the gas-phase reaction WF6 + Si(NH2)(OSiH3)3 → W(NH2)F5 + SiF(OSiH3)3, second reactant: a molecular model of an amino group on oxide; surface modeled: silicon oxynitride; PBE0-D3(BJ) on a saddle from the learned potential OrbMol-v2 (remark: not checked against measurements; DFT didn't confirm this saddle); electronic energy of the transition state for step 2 of 2 on the singlet pathway relative to the separated reactants: 27.1 kJ mol⁻¹
CuH(acac)(CH₃) formation from Cu(acac) and CH₄ via gas-phase oxidative addition, acac: acetylacetonate; PW6B95-D3(BJ) on a saddle from the learned potential OrbMol-v2 (remark: not checked against measurements; DFT didn't confirm this saddle); transition-state electronic energy relative to the separated reactants, triplet path: 374.9 kJ mol⁻¹
formation of RhCl₃(CO)₂ from RhCl(CO)₂ and Cl₂ by gas-phase oxidative addition; r2SCAN-D4 on a saddle from the learned potential OrbMol-v2 (remark: not checked against measurements; DFT didn't confirm this saddle); singlet TS electronic energy with respect to the isolated reactants: -50.1 kJ mol⁻¹
bimolecular gas-phase exchange HfI₄ + Al(C₂H₅)₃ → Hf(C₂H₅)I₃ + Al(C₂H₅)₂I; r2SCAN-D4 on a saddle from the learned potential OrbMol-v2 (remark: not checked against measurements; DFT didn't confirm this saddle); electronic energy of the transition state for step 2 of 2 on the singlet pathway relative to the separated reactants: -46.5 kJ mol⁻¹
protolytic elimination of HCl from Ta(CH₃)₃Cl₂ + N₂H₄ to form Ta(NH₂NH)(CH₃)₃Cl in the gas phase; PW6B95-D3(BJ) on a saddle from the learned potential OrbMol-v2 (remark: not checked against measurements; DFT didn't confirm this saddle); electronic energy of the transition state for step 1 of 2 on the singlet pathway relative to the separated reactants: -10.0 kJ mol⁻¹
gas-phase oxidative addition Cu(hfac) + NH3 → CuH(hfac)(NH2), hfac: hexafluoroacetylacetonate; PW6B95-D3(BJ) on a saddle from the learned potential OrbMol-v2 (remark: not checked against measurements; DFT didn't confirm this saddle); transition-state electronic energy relative to the separated reactants, triplet path: 311.0 kJ mol⁻¹
the gas-phase abstraction Si(OCH3)4 + F → Si(OCH2)(OCH3)3 + HF; r2SCAN-D4 on a saddle from the learned potential OrbMol-v2 (remark: not checked against measurements; DFT didn't confirm this saddle); TS electronic energy relative to isolated reactants (doublet surface): -23.9 kJ mol⁻¹
gas-phase ligand exchange TiCpCl3 + Zn(C2H5)2 → Ti(C2H5)CpCl2 + Zn(C2H5)Cl; PBE0-D3(BJ) on a saddle from the learned potential OrbMol-v2 (remark: not checked against measurements; DFT didn't confirm this saddle); singlet TS electronic energy with respect to the isolated reactants: 25.5 kJ mol⁻¹